Calculations on the reaction Ru(C6H6)(chd)* → Ru(cyclo[CH2CHCHCHCHCH])(C6H6)* + H* on Ru(0001) precovered with 7.5 NH per nm² (1.59 nm² cell, chd: 1,3-cyclohexadiene) with harmonic transition-state theory on RPBE//rev-vdW-DF2 (remark: may be too fast, as any rise to the separated fragments isn't counted; the reactant is unbound in this method, so this means little) yield a log10 of the forward rate coefficient in s⁻¹ at 200 °C of -1.5, a log10 of the forward rate coefficient in s⁻¹ at 300 °C of 1.0 and a log10 of the forward rate coefficient in s⁻¹ at 400 °C of 2.7.
With RPBE on rescaled r2SCAN geometries, we obtain for interstitial Cl in PtAl2 (Fm-3m) (another low site, Cl takes a site of Al and pushes that atom out, Cl next to 4 Pt and 4 Al, host Al displaced off the lattice sites, 0.41 Å from the nearest ideal Al site) (remark: not checked against measurements; a lower, broken-up form of the interstitial isn't counted) a ΔE without ZPE vs. the lowest-energy r2SCAN site (Cl next to 3 Pt and 4 Al, host Al off-lattice) of 0.03 eV.
With transition-state theory on rev-vdW-DF2//r2SCAN+rVV10, we obtain for the reaction N-H* + RuCpEt(CO)2 → N-RuEt(CO)2* + CpH (RuCpEt(CO)2 = dicarbonyl(cyclopentadienyl)(ethyl)ruthenium) at a full inhibitor layer of acetylacetone (enol) (bound by Hacac + NH2* → C5H7O2* + NH3; 3.4 per nm²) on amorphous Si3N4 surface with 4.3 NH2 nm⁻² and 4.3 NH nm⁻² (A = 1.16 nm², P = 10 Pa) (remark: not checked against measurements; from a constrained structure, not a true saddle; its edge-sharing tetrahedra may be unusually reactive; one patch of a glass that a learned potential made; the slab has a lower form; with estimated vibrations) a log10 of the rate constant from the adsorbed state in s⁻¹ at 250 °C of -41.3.
Calculations on an O atom (bonded to 1 In and 2 Ga at 1.84 to 2.18 Å) in InGaZnO4 (amorphous, low density, 4.75 g/cm³) (quenched sample no. 2, free of defects) with HSE06 on r2SCAN geometries (remark: such values missed their lab check; a learned potential made the glass) yield a nuclear quadrupole coupling constant C_Q of ¹⁷O of 4.26 MHz.
Calculations on gaseous Pt(MeCp)Me (name: methyl(methylcyclopentadienyl)platinum) with binary-encounter-Bethe (BEB) theory on Hartree-Fock orbitals with an ωB97M-V threshold (remark: not checked against measurements; Hartree-Fock's electronic state may differ from DFT's; a ground state's spin is unsure) yield a total electron impact ionisation cross-section at 50 eV of 21.7 Å², a total electron impact ionisation cross-section at 70 eV of 22.9 Å², a total electron impact ionisation cross-section at 100 eV of 22.3 Å², a total electron impact ionisation cross-section at 200 eV of 17.8 Å², a total electron impact ionisation cross-section at 500 eV of 10.5 Å² and a total electron impact ionisation cross-section at 1000 eV of 6.37 Å².
With RPBE, we obtain for the Σ35 (513)[11-2] symmetric tilt grain boundary in rock-salt ZrN (remark: not checked against measurements) a work of separation, W_sep of 2.08 J/m².
Calculations on the gas-phase dissociative ionization e⁻ + SiMe3(OH) → SiMe3⁺ + OH + 2 e⁻ with ωB97M-V//ωB97X-D3(BJ) (remark: not checked against measurements) yield an Eth (thermochemical, 0 K) of 11.70 eV.
Calculations on a free pair of neutral yttrium and iodine atoms (positive sign corresponds to δ+ on I, lowest electronic state obtained) with scalar-relativistic r2SCAN yield a μ at 1.4 Å separation of 1.05 D, a μ at 1.5 Å separation of -0.44 D, a μ at 1.6 Å separation of -1.33 D, a μ at 1.8 Å separation of -1.94 D, a μ at 2 Å separation of -1.70 D and a μ at 2.2 Å separation of -1.44 D.
With DFT (r2SCAN), we obtain for vacancy-mediated migration of tantalum in nickel monoaluminide (NiAl) (Pm-3m, no. 221) (substitutional on the Ni site, paired with V_Ni) a net atomic charge of Ta from Bader analysis, lowest-energy state of -1.48 e, a Ta magnetic moment in the lowest-energy configuration of 0.65 μ_B, a ground-state relaxation volume of 9.3 Å³, a closest Ta-Al contact in the lowest-energy structure of 2.60 Å and a closest Ta-Ni contact in the lowest-energy structure of 2.84 Å.
Calculations on the Ru_Ag–v_Ag pair in elemental silver (Ag) (at the global minimum of its migration energy profile) with DFT (r2SCAN) (remark: a rival form or path lies close; the same calculation in PBEsol missed its lab check) yield a lowest eigenvalue of the elastic dipole tensor (positive for lattice expansion) of -5.3 eV, an intermediate eigenvalue of the elastic dipole tensor (positive for lattice expansion) of -5.1 eV and an elastic dipole tensor, max. principal value (> 0 for expansion) of -5.1 eV.
Calculations on a C atom (bonded to 3 H and C) of intact adsorbed Si(nPr)(OMe)3 on hydroxylated monoclinic HfO2(-111), with 2.3 terminal OH and 2.3 bridging OH per nm² (coverage 0.76 per nm²) with PBEsol ΔSCF on r2SCAN+rVV10 geometries (remark: not checked against measurements) yield a core-level C 1s binding-energy shift (relative to C bonded to 3 H and C in gaseous Si(nPr)(OMe)3) of -0.66 eV.
With harmonic transition-state theory on rev-vdW-DF2, we obtain for AlClI(a) → AlI(a) + Cl(a) on CoAl(110)-Al/Co (remark: this method missed its lab check on barriers; the barrier may be far too high, as the path may not begin at the reactant's lowest pose) a log10 of the reverse rate constant in s⁻¹ at 300 °C, per site at unit coverages of 8.5.
Calculations on an O atom (bonded to 2 Ga and 1 Zn at 1.85 to 2.03 Å) in amorphous In-Ga-Zn oxide (In:Ga:Zn = 1:2:1) (defect-free, quenched sample 4) with HSE06 on r2SCAN geometries (remark: such values missed their lab check; a learned potential made the glass) yield a nuclear quadrupole coupling constant C_Q of ¹⁷O of 5.81 MHz.
Calculations on aqueous-phase [Ir(OH)4(H2O)2] (octahedrally coordinated, doublet spin state) with ωB97M-V/SMD//B3LYP-D4 with 12 explicit outer waters yield a mean total outer-water charge ⟨Q_IAO⟩ of -0.03 e.
Calculations on Gd-doped monoclinic ZrO2 (P21/c) with Gd on 6.25% of cation sites and charge-compensating vacancies on 1.56% of O sites (lattice-matched to the polar phase's (001) plane under 0% biaxial strain, own minimum-energy orientation, cation disorder from a single Zr30Gd2O63 SQS) with r2SCAN+rVV10 yield a density ρ of 5.964 g/cc and an effective phonon frequency of the polar modes of 346 1/cm.
Calculations on three-coordinated Si defect (2 × Si, 1 × O neighbors) near the interface of Si(001) with a SiO2/HfO2 stack, SiO2 next to the Si (0.5 Å into the Si from interface 4, the lower (001) face of Si against SiO2, total charge 0, reaction: Si-H + H′2 → Si-H′ + HH′) with DFT (r2SCAN) (remark: one path at one site in one model; the reactants have a lower arrangement; the same calculation in HSE06 missed its lab check) yield an initial-state energy EIS referenced to the isolated neutral passivated dangling bond and H2(g) of 0.51 eV.
Calculations on one impact of a neutral 15 eV Ar atom on pristine Si(100) in the p(2×2) asymmetric-dimer structure (incident along the normal, aimed at a point 0.1 Å from the middle of the widest gap between the top atoms, on a line that passes 2.00 Å from Si 1.4 Å below the top and 0.10 Å from Si 2.7 Å below the top, slab at 0 K, at the moment of the greatest force on the projectile) with PBEsol on r2SCAN geometries (remark: not checked against measurements; one trajectory, not a mean) yield a potential energy change ΔE_pot from the resting slab and far-off projectile of 8.46 eV.
With harmonic transition-state theory on rev-vdW-DF2, we obtain for the reaction Ti(CH3CH(CH3)O)(CH3C(CH3)O)* → Ti(CH3CH(CH3)O)* + CH3C(CH3)O* on Si-terminated C49-TiSi2(021) (axes a < c < b) (remark: this method missed its lab check on barriers; the surface itself rearranges) a log10 of the forward rate coefficient in s⁻¹ at 200 °C of 1.8, a log10 of the forward rate coefficient in s⁻¹ at 300 °C of 3.7, a log10 of the forward rate coefficient in s⁻¹ at 400 °C of 5.1 and a log10 of the reverse rate constant in s⁻¹ at 300 °C, per site at unit coverages of 8.7.
With r2SCAN ΔSCF on r2SCAN+rVV10 geometries, we obtain for a Si atom (in SiH2; bonded to 2 H, and to 2 O of the surface) of the adsorbed product of the step O-H* + O-SiH2I* → (O)2SiH2* + HI (earlier: SiH2I2 binds at O-H and loses I as HI) on OH-terminated amorphous SiO2 (4.1 OH nm⁻²) (coverage 0.69 × 10¹⁴ cm⁻²) (remark: not checked against measurements; one small patch, and a learned potential made the glass; the surface is metastable, as it has a lower form; the product may have lower forms) a Si 2p3/2 binding energy minus that of Si coordinated by 2 H and 2 I in gas-phase SiH2I2 of 0.20 eV, a Si 2p3/2 core-level shift excluding final-state screening (vs. Si coordinated to 2 H and 2 I in SiH2I2 gas) of -0.10 eV and a final-state contribution to the Si 2p3/2 core-level shift relative to Si bonded to 2 H and 2 I in gas-phase SiH2I2 of 0.30 eV.
Calculations on the gas-phase dissociation GeH2(SMe2)⁻ (in loosely held pieces) → GeH2⁻ + Me2S with ωB97M-V//ωB97X-D3(BJ) (remark: not checked against measurements) yield a ΔE of dissociation at 0 K of 0.29 eV.
Calculations on the gas-phase dissociative electron attachment e⁻ + TaCl2(OMe) → TaCl(OMe) + Cl⁻ with PBE0-D3(BJ)//ωB97X-D3(BJ) (remark: not checked against measurements; a ground state's spin is unsure) yield an Eth (thermochemical, 0 K) of 1.23 eV.
Calculations on O at the coincidence interface of Ir(111) with O-terminated α-quartz SiO2(0001) (one solute atom per 0.83 nm², matched at 13:4 surface cells, rotated by 13.9°, SiO2 strained by -0.4% and -0.4%) with DFT (r2SCAN) (remark: this method missed its lab check; an idealized interface, with no sites tried inside the SiO2; the partner has distorted; the fracture surfaces are metastable; the bare oxygen-rich face may have a lower form) yield a Rice-Wang change in work of separation per solute atom, solute on the Ir fracture surface (negative if embrittling) of -0.80 eV and a change in work of separation per unit area (solute on the Ir fracture surface) of -0.15 J/m².
With ωB97M-V/SMD//B3LYP-D4, we obtain for the second transition state in the aqueous cleavage of the Ge-Ge bond of Ge(GeH3)(OH)2-GeH3 (a cluster model of germanium) by F⁻ with NH4⁺ (3 further explicit waters, etchant at 1 mol/L, its parts already together, associative path; at this point: Ge-Ge breaks) a WBI of the Ge–Ge bond to the leaving group of 0.15, an IAO net charge q(Ge) of the central atom of 1.33 e and an IAO charge q(Ge) of the leaving atom of -0.39 e.
Calculations on a Si atom (bonded to 4 O at 1.59 to 1.64 Å; 3.5 Å from the defect's centre; 0.6 Å into the amorphous SiO2 from the interface) at interstitial H (charge +1; 0.4 Å into the orthorhombic Hf0.5Zr0.5O2 from the interface) in a stack of o-Hf0.5Zr0.5O2(100) on a-SiO2 with PBEsol ΔSCF on HSE06 geometries (remark: atoms' shifts narrowly missed their lab check; one small model of the interface; the alloy is an ordered stand-in; the frozen core made Si's shifts 12% too large in test molecules) yield a ΔBE(Si 2p) vs. the interior mean of defect-free amorphous SiO2 of -0.46 eV, a ΔE_init(Si 2p) relative to the mean binding energy inside defect-free a-SiO2 of 0.07 eV and a screening contribution to the Si 2p binding-energy shift with respect to the average inside the a-SiO2 without the defect of -0.53 eV.
Calculations on the asymmetric 46.8° grain boundary (1 -12 8)/(14 -3 2) (Σ19) in L12 Al3Sc with DFT (r2SCAN) yield a maximum interstitial hole radius, hole centre to nearest atom centre of 2.43 Å.
With DFT (r2SCAN), we obtain for an In atom (neighbours O at 2.13, 2.14, 2.21 and 2.23 Å; nearest metal Zn at 3.04 Å; 2.05 Å from the defect) with the most spin in its sphere at an O vacancy (charge +1; the missing O was bonded to 2 In and 2 Zn; nearest metals Zn at 2.0 Å, In at 2.0 Å, In at 2.4 Å, Zn at 2.8 Å and In at 3.4 Å) in amorphous In-Ga-Zn-O (In:Ga:Zn = 2:1:3) (remark: a learned potential made the glass; it may ionize in a larger cell; this form is never the stable one in HSE06) a s contribution to the local spin moment in the PAW sphere of 0.129 electrons, a p-projected spin density integrated over the atomic PAW sphere of 0.061 electrons and a d spin density integrated over the atom's PAW sphere of 0.005 electrons.
Calculations on the reaction [C5H13O2Si]* + Ru(tmm)(CO)3 → [C5H13O2Si]Ru(tmm)(CO)2* + CO (Ru(tmm)(CO)3 = tricarbonyl(trimethylenemethane)ruthenium) at a full inhibitor layer of trimethoxy(propyl)silane (bound by Si(nPr)(OMe)3 + H* → SiC5H13O2* + CH4O; 2.3 per nm²), less one molecule per cell, on hydroxylated ZrO2(-111) in the monoclinic phase, with 4.5 bridging OH/nm² (1.33 nm² supercell) with r2SCAN+rVV10 (remark: not checked against measurements; from a constrained structure, not a true saddle) yield an apparent barrier (transition state vs. separated reactants) of 2.50 eV and an activation barrier relative to the adsorbed state of 3.60 eV.
With ωB97M-V/SMD//B3LYP-D4, we obtain for the second transition state in the aqueous oxidation of the Si-Si bond of SiH-Si under the dimer of a nine-atom cage cut from Si(100) and capped with H (a cluster model of silicon) by HO2⁻ (3 further explicit waters, etchant at 1 mol/L, multistep oxidation; at this point: Si-O forms, Si-Si breaks and O-O breaks) a WBI of the Si–Si bond to the leaving group of 0.68, an IAO net charge q(Si) of the central atom of 0.01 e, an IAO charge q(Si) of the leaving atom of 0.61 e and a Wiberg bond index of the forming Si–O bond of 0.18.
Calculations on the Si adatom on NbSi2(10-10) (C40 phase, Si-terminated) (surface atoms displaced to the lowest-energy structure found in the as-cut cell) with RPBE + transition-state theory with r2SCAN vibrations (remark: the same calculation in r2SCAN missed its lab check on pure metals' adatoms) yield a log10 of the surface-defect hopping diffusivity in cm²/s at 300 °C, transverse to [010] of -9.7, a log10 surface mass diffusivity δD [cm³/s], stoichiometric crystal, across [010], 100 °C of -23.5, a log10 surface mass diffusivity δD [cm³/s], stoichiometric crystal, across [010], 300 °C of -18.6 and a log10 surface mass diffusivity δD [cm³/s], stoichiometric crystal, across [010], 400 °C of -17.3.
With ωB97M-V//ωB97X-D3(BJ), we obtain for the gas-phase dissociative electron attachment e⁻ + VO(OMe) → VO⁻ + OCH3 (remark: not checked against measurements) an Eth (thermochemical, 0 K) of 2.87 eV.
Calculations on the v_O–v_O pair in α-quartz germania (P3_121, no. 152) (charge +1, spin 1/2, about C1 symmetry, nucleus: Ge with 2 O at 1.78 Å and 1 Ge at 2.56 Å, with the most spin) with DD-PBE0 on HSE06 geometries (remark: this charge is never the stable one) yield a CQ(⁷³Ge) of 32.6 MHz and a Voronoi atomic spin population ρ of 0.513 electrons.
Calculations on antipolar orthorhombic Pbca ZrO2 with a calcium cation fraction of 3.12% and a compensating oxygen-vacancy concentration of 1.56% of O sites (lattice-matched to the polar phase's (001) plane under -2% biaxial strain, own minimum-energy orientation, cation disorder from a single Zr31CaO63 SQS) with DFT (r2SCAN) (remark: not checked against measurements) yield a shortest pseudocubic lattice parameter of 4.974 Å, a pseudocubic lattice parameter bpc, with apc ≤ bpc ≤ cpc of 5.182 Å and a pseudocubic long-axis length of 5.286 Å.